Computed values

1. Ca-Au-Ga-Al compound CaAu2GaAl in P4/nmm, #129, (100) face, 4.3 Å thick layer: r2SCAN work function 3.81 eV
2. niobium tin selenide (Nb4SnSe8) in F-43m, #216, (001) face, 5.3 Å thick layer: HSE06 work function 5.07 eV